Ga₂NAs (R3m, #160), -0.75% [11̄00] uniaxial strain / GGA-PBEsol / DOS within ~0.2 eV of EF: 0.135 states/eV per atom